Simulation summary

monoclinic HfO₂ (No. 14), hafnium-site aluminum complexed with hafnium-site tungsten (AlHf–WHf), charge 0, spin 1/2, about C1 symmetry, nucleus: Hf with 7 O at 2.03 to 2.31 Å, 3.49 Å from the atom with the most spin by DD-PBE0 on HSE06 geometries (remark: hardly checked against measurements for such a metal; the isotropic part lacks core polarization) → isotropic ¹⁷⁷Hf hyperfine coupling a 6.39 MHz, axial ¹⁷⁷Hf hyperfine coupling b (A∥ = a + 2b) -0.19 MHz
unsupported (001) nanosheet comprising 6 cationic layers of antipolar Pbca-Hf₀.₅Zr₀.₅O₂, indexed on a 10.0 × 5.2 × 5.1 Å cell, Hf and Zr in alternate planes, bare, doped with 2 N for O and 1 O vacancy per 53 Å² cell, dopants in the middle layers by r2SCAN+rVV10 (remark: not checked against measurements; the doped film is only metastable; includes a lasting rearrangement of the host; includes a rearrangement of a face) → solution energy (taking up NH3 and giving off H2O) 3.113 eV per N, magnitude of the change on doping in the vacuum-level step 0.47 eV
a-InGaO (In:Ga = 1:2), Ga atom (bonded to 4 O; 3.44 Å from the defect) at an O vacancy holding one H (charge -1; as H on metal; the missing O was bonded to 2 In and 1 Ga; nearest metals In at 1.6 Å, Ga at 1.8 Å, In at 2.5 Å, Ga at 3.1 Å and Ga at 3.3 Å) by HSE06 on r2SCAN geometries (remark: such values missed their lab check; a learned potential made the glass; metals trap two of the electrons, and in HSE06 such forms are almost never as stable as charge +1) → quadrupole coupling C_Q of ⁷¹Ga 17.7 MHz
2H-AlN, aluminum-site lithium complexed with aluminum-site yttrium (LiAl–YAl), in its lowest form at each charge by hybrid DFT (HSE06) (remark: not checked against measurements) → lowest principal value of the elastic dipole (positive if it expands the crystal) (charge -2, Fermi level at the valence band top) 0.3 eV, middle principal value of the elastic dipole (positive if it expands the crystal) (charge -2, Fermi level at the valence band top) 32.7 eV, highest principal value of the elastic dipole (positive if it expands the crystal) (charge -2, Fermi level at the valence band top) 33.9 eV
defect complex of C_O and H near the interface of amorphous Al₂O₃ on amorphous InGaZn₄O₇, 6.6 Å into the amorphous InGaZn4O7 from interface 1 by HISS (remark: one site in one model; one charge is only metastable; the glass itself may hold the carrier; the passivant doesn't stay bonded at the defect; includes a wider rearrangement of the stack; the same calculation in HSE06 missed its lab check) → transition level above valence band of amorphous InGaZn4O7 (+3/+2) 3.81 eV
a-InGaO (In:Ga = 1:5), O atom (bonded to 1 In and 2 Ga; 3.26 Å from the defect) at an O vacancy holding one H (charge +1; as H on metal; the missing O was bonded to 3 Ga; nearest metals Ga at 1.8 Å, Ga at 2.0 Å, Ga at 2.1 Å, Ga at 3.1 Å and Ga at 3.6 Å) by HSE06 on r2SCAN geometries (remark: such values missed their lab check; a learned potential made the glass) → quadrupole coupling C_Q of ¹⁷O 5.95 MHz
surface reaction SiH₃CH₃_ads → CH₃_ads + SiH₃_ads over W(110) by optB88-vdW//rev-vdW-DF2 (remark: not checked against measurements) → reaction energy (each species adsorbed separately) 0.08 eV
a-InGaO (In:Ga = 1:1), O atom (bonded to 1 In and 2 Ga; 3.20 Å from the defect) at an O vacancy (charge +2; the missing O was bonded to 3 Ga; nearest metals Ga at 2.2 Å, Ga at 2.2 Å, Ga at 2.8 Å, Ga at 2.9 Å and Ga at 3.5 Å) by DFT (r2SCAN) (remark: not checked against measurements; a learned potential made the glass; without the cell's charged background, about 0.2 eV higher per unit of positive charge; with the core hole its sign may differ) → initial-state O 1s binding-energy shift (relative to its element's mean in the defect-free film) 0.52 eV, initial-state O 1s binding-energy shift (relative to the same atom without the defect) 0.19 eV
the transition state for diffusion of N into the Co/Si-terminated CoSi(100) surface, 1.3 N atoms/nm², between its most stable site on the surface and that up to 2.15 Å deep by rev-vdW-DF2 → height of N above the clean surface's top atoms -0.57 Å, distance from N to the nearest Si 1.72 Å, distance from N to the nearest Co 1.82 Å, Bader charge of N -1.77 e
surface reaction CHCCHCHCCH₂C_ads → CHCCHCHC_ads + CH₂C_ads over Ir(100) by RPBE//rev-vdW-DF2 → activation barrier from the adsorbed reactant 1.10 eV
H–Si(100)(2×1) with one Si–H bond per dimer atom, band of the N-C stretch of CH2 bonded to C and N (mixed with the rock of CH3 bonded to C; the higher in wavenumber of 2 such; one mode per cell) at the reacting site after the step Si-H* + Hf(NEt2)4 → Si-Hf(NEt2)3* + HNEt2, 1.2 nm² cell by DFT (PBEsol) (remark: not checked against measurements; the product may have lower forms) → infrared intensity (per cell, field normal to the surface) 8.4 km/mol
beta-Si₃N₄, silicon-site magnesium complexed with silicon-site magnesium (MgSi–MgSi), charge -2, atom: N with 1 N at 1.58 Å, 1 Si at 1.76 Å and 2 Mg at 2.03 to 2.04 Å, 2.0 Å from the defect by PBEsol ΔSCF on r2SCAN geometries (remark: such values missed their lab check) → core-level N 1s binding-energy shift (relative to the same site in the perfect crystal) -0.29 eV, core-level N 1s binding-energy shift (relative to the mean over N's sites in the perfect crystal) -0.58 eV
aqueous Si–N hydrolysis of the SiF₃-NHSi(NH₂)₃ cluster model of SiN_x with water as the attacking species, 3 further explicit waters, in pure water, associative path by ωB97M-V/SMD//B3LYP-D4 (remark: this method missed its lab check; the vibrations don't confirm a saddle) → electronic energy of the first transition state relative to the separated reactants (Si-O forms) -26.2 kJ/mol
bare wz-ZnO(101̄0), ligand transfer O* + POCl3 → O-POCl2* + Cl*, which hands Cl to a top Zn atom (originally bonded to 3 O), 1.34 nm² cell by rev-vdW-DF2//r2SCAN+rVV10 (remark: not checked against measurements) → activation barrier (from the adsorbed state) 0.20 eV, transition-state energy (relative to the separated reactants) -0.67 eV, reverse barrier 2.35 eV
amorphous LaAlO₃ network, reaction La-O + H2 → La-H + H-O of one molecule with one La-O bond, at one 2.79 Å bond picked for a low transition state, with the attacked La bonded to 6 O, and the leaving O to 4 La at angles of 87°, 127° and 130° to the bond by PBE0-D3(BJ) on r2SCAN+rVV10 geometries (remark: barely checked against measurements; a learned potential made the glass; probably about 0.2 eV too low, to judge by coupled cluster on molecules; the search is unsure in glasses with a metal; the attacked bond doesn't fully break) → transition-state energy (relative to the free gas and the empty glass) 0.22 eV, activation barrier (from the molecule's lowest state beside the bond) 0.29 eV
wurtzite BeO (P63mc), vacancy of O, net spin 0 μB at charge +2 and 1 μB at charge +1 by hybrid DFT (HSE06) → mass-weighted displacement ΔQ between the charge states (+2/+1) 1.84 amu^½ Å, largest displacement of an atom between the charge states (+2/+1) 0.38 Å
8-formula-unit BaTiO₃ perovskite supercell with 2 Pb substituted for Ba, one quasi-random cell, stress-free, space group Cm by DFT (PBEsol) (remark: not checked against measurements) → lowest zone-center optical phonon (40-atom cell, no LO-TO splitting) 50 cm-1, highest zone-center optical phonon (40-atom cell, no LO-TO splitting) 776 cm-1
Pd at the Ru(0001)/O-terminated α-quartz SiO₂(0001) coincidence interface, substituting on the most open Ru site, one solute atom per 0.82 nm², matched at 13:4 surface cells, rotated by 13.9°, SiO2 strained by -0.9% and -0.9% by DFT (r2SCAN) (remark: not checked against measurements; an idealized interface, with no sites tried inside the SiO2) → segregation energy from a substitutional site in bulk Ru (negative if bound) -0.82 eV
alpha-Al2O3 (R-3c), Mg on Al's site next to Si on Al's site, in its lowest form at each charge by DD-r2SCAN (remark: its two charges lie on unlike sites or axes; not checked against measurements) → transition level above valence band (+1/0) 1.34 eV, pressure coefficient of the transition level's height above the valence band (+1/0) -12 meV/GPa, pressure coefficient of the transition level's depth below the conduction band (+1/0) 62 meV/GPa
bare amorphous InGaZnO4, C atom (in a molecule with no bond to the surface; bonded to 3 H and Si; C-Si 1.86 Å; one of 3 alike) of intact adsorbed SiMe4, coverage 0.86 per nm² by PBEsol ΔSCF on r2SCAN+rVV10 geometries (remark: its lab check passed, but had no case like this; one small patch, and a learned potential made the glass) → core-level C 1s binding energy (from the vacuum level of the adsorbate-free surface, calibrated to one measured line) 290.12 eV
Sn at the coincidence interface of Ru(0001) with N-terminated WC-type TaN(0001), one solute atom per 1.01 nm², matched at 16:13 surface cells, rotated by 13.9°, TaN strained by 2.2% and 2.2% by DFT (PBEsol) (remark: the same calculation in r2SCAN missed its lab check; an idealized interface, with no sites tried inside the TaN; the fracture surfaces are metastable) → Rice-Wang change in the work of separation per solute atom (negative if embrittling) (solute on the TaN fracture surface) -1.63 eV
amorphous multicomponent oxide with In, Ga and Zn cations in a mole ratio of 1:3:2, O atom (neighbours Ga at 1.90 Å (which has 4 O), Zn at 2.10 Å (4 O), In at 2.22 Å (5 O), In at 2.26 Å (6 O); 2.76 Å from the defect) at an O vacancy (charge +2; the missing O was bonded to 2 In, 1 Ga and 1 Zn; nearest metals Zn at 2.2 Å, In at 2.3 Å, In at 2.3 Å, Ga at 2.9 Å and Ga at 3.2 Å), 1 eV broadening, energy scale calibrated to ZnO's measured peak by r2SCAN with a full core hole (remark: such values missed their lab check; a learned potential made the glass) → onset of the O K-edge absorption (where the cross-section reaches 0.25 Mb) 531.70 eV, centroid of the O K-edge absorption (over 528 to 548 eV) 538.36 eV, peak energy of the O K-edge absorption (1st of 3 peaks) 534.5 eV, peak energy of the O K-edge absorption (2nd of 3 peaks) 538.8 eV, peak energy of the O K-edge absorption (3rd of 3 peaks) 541.7 eV
Si₂H₆ on I-precovered Mo(110) (5.3 I/nm²), 1.12 nm² cell by rev-vdW-DF2 (remark: this method missed its lab check on clean surfaces; an adsorbed state may be short-lived; only a state on top of the layer, and a chemisorbed one may have been missed; it may split as it lands) → adsorption energy (negative if bound) -0.28 eV
aqueous conversion of [Ce(C2F3O2)(H2O)8]²⁺ (tricapped trigonal prismatic, doublet, ligand bound by 1 carboxyl O) to [Ce(C2F3O2)(H2O)7]²⁺ (square antiprismatic, doublet, ligand bound by 1 carboxyl O), balanced by liquid water; ligand, in any protonation state: trifluoroacetate by ωB97M-V/SMD//B3LYP-D4 with 12 explicit outer waters and a learned potential's vibrations (remark: not checked against measurements; unsure by about 10 kJ/mol) → standard Gibbs energy change at 25 °C 10.0 kJ/mol
zircon-type HfSiO₄, oxygen-site fluorine complexed with hafnium-site yttrium (FO–YHf), charge +1, spin 1/2, about Cs symmetry, nucleus: Hf with 8 O at 2.04 to 2.27 Å, 2.27 Å from the atom with the most spin by hybrid DFT (HSE06) → net spin on the atom (in its Voronoi cell) -0.009 electrons, net p spin on the atom (in its PAW sphere) -0.001 electrons, net d spin on the atom (in its PAW sphere) -0.008 electrons
cleavage of the Mo–O bond by aqueous HF₂⁻ in the MoO₂(OH)-OMoO₂OH cluster model of MoO₃, 1 further explicit water, etchant at 1 mol/L, a path on which the metal first binds the new group by B3LYP-D4/C-PCM (remark: this method missed its lab check; the metal has fewer neighbors than in many solids, so may react far more easily than its film; the metal may hold too few waters; with so few waters the barrier may be far off; ωB97M-V's barriers on metals are below measured ones; forms with a further bridge, which can be much lower, were left out) → Gibbs energy rise at 25 °C (between the two points that set ωB97M-V's barrier) 30.9 kJ/mol
TaN(001)/a-Al₂O₃/TaN(001) MIM structure, model's 19 Ta atoms bonded to five N and one O in the electrode in a stack by PBEsol on r2SCAN geometries (remark: atoms' shifts narrowly missed their lab check; one small model of the interface; the stack has a lower, rebuilt form) → mean initial-state Ta 4f binding-energy shift (relative to the mean line inside the electrode) 0.08 eV, lowest initial-state Ta 4f binding-energy shift (relative to the mean line inside the electrode) -0.16 eV, highest initial-state Ta 4f binding-energy shift (relative to the mean line inside the electrode) 0.44 eV
hydroxylated (101) face of α-cristobalite SiO₂ with 4.9 OH nm⁻² present as single silanols, band of the bend of OH bonded to Hf (mixed with the torsion of OH bonded to Hf; one mode per cell) at the reacting site after the step O-HfBr3* + H2O → O-HfBr2(OH)* + HBr (earlier: HfBr4 binds at O-H and loses Br as HBr), 1.6 nm² cell by r2SCAN+rVV10 (remark: the product may have lower forms; less sure, as it couples to atoms that were held) → share of the named motion in the band 35 %
Rh (No. 225), random distribution of S on the Rh sublattice, 12.0 per 100 lattice sites, atoms at rest, averaged over directions by r2SCAN + Kubo-Greenwood on PBEsol geometries (remark: many defects may have changed form on relaxing; not fully relaxed) → residual resistivity 50.3 μΩ cm, residual resistivity per defect concentration 4.2 μΩ cm per % of sites
TaN (No. 187), vacancy-mediated migration of germanium, on N's site, paired with a vacancy of N by RPBE on r2SCAN geometries (remark: not checked against measurements; activation energies built on it missed their lab check) → migration barrier (within the (001) plane) 4.18 eV, upper bound on the migration barrier (in all three dimensions) 7.19 eV, top of the highest hop in which the guest moves (above the lowest guest-vacancy pair) 3.48 eV
a-GaZnO (Ga:Zn = 1:5), O atom (bonded to 1 Ga and 3 Zn; 2.80 Å from the defect) at an O vacancy holding one H (charge +1; as H on metal; the missing O was bonded to 1 Ga and 3 Zn; nearest metals Ga at 1.7 Å, Zn at 2.0 Å, Zn at 2.3 Å, Zn at 2.4 Å and Zn at 3.4 Å) by DFT (r2SCAN) (remark: not checked against measurements; a learned potential made the glass; without the cell's charged background, about 0.2 eV higher per unit of positive charge; with the core hole its sign may differ) → initial-state O 1s binding-energy shift (relative to its element's mean in the defect-free film) -0.09 eV, initial-state O 1s binding-energy shift (relative to the same atom without the defect) 0.19 eV
step CH₃OH* → CH₂OH* + H* on TMM-precovered Ru(101̄5) (2.2 TMM/nm²), 1.35 nm² cell, tmm: trimethylenemethane by r2SCAN+rVV10//rev-vdW-DF2 (remark: not checked against measurements; the layer rearranges into a lower form than its reference; the layer has a lower arrangement that the search missed; the search may have missed a lower arrangement of the layer) → reaction energy (each species adsorbed separately) -0.36 eV